{"compound": "polar o-phase (Pca21) Hf0.5Zr0.5O2 (010) film with 6 layers of metal ions and vacuum on both sides", "system": "polar axis c, Hf and Zr in alternate planes, 2×1 cell, bare, doped with 1 Sr for Hf and 1 O vacancy per 53 Å² cell, dopants in the second cation layer", "method": "r2SCAN on r2SCAN+rVV10 geometries", "remark": "not checked against measurements", "doping reaction energy (reactant: rock-salt SrO, by-product: monoclinic HfO2) [eV per Sr]": 0.063, "change in vacuum-level offset upon doping (face nearer the dopants minus far face) [eV]": -0.76}
{"compound": "a free-standing (100) film of 7 cation layers cut from rock salt (Fm-3m) MgO", "system": "3×3 cell, bare, doped with 1 Sr for Mg per 79 Å² cell, dopants in the middle layers", "method": "LDA on r2SCAN+rVV10 geometries", "remark": "not checked against measurements", "solution energy (taking up rock-salt SrO and giving off rock-salt MgO) [eV per Sr]": 2.436, "absolute change on doping in the vacuum-level difference between the two faces [eV]": 0.00}
{"compound": "freestanding ZrO2 membrane with (111) faces and 6 cation layers, derived from the monoclinic P21/c polymorph", "system": "clean surfaces, 1 Sr substituting for Zr and 1 O vacancy per 49 Å² cell, dopants in the central layers", "method": "r2SCAN on r2SCAN+rVV10 geometries", "remark": "not checked against measurements", "doping reaction energy (reactant: rock-salt SrO, by-product: monoclinic ZrO2) [eV per Sr]": 1.299, "absolute change on doping in the vacuum-level difference between the two faces [eV]": 0.31}